Simulation summary

Q: What does PBEsol give for strontium-site barium (Ba_Sr) (next to 6 Au and 12 Pd) in Sr2Pd5Au5 in Pmmm, No. 47 (sublattice concentration 1/4)?
A: The mean density of states in a window of roughly ±0.4 eV centred on E_F is 0.479 states/eV per atom.